First-principles data

Cs3SnSb3 (space group Cm, #8) by r²SCAN -> mean distance between the tin site and the 3 closest atoms 2.921 angstrom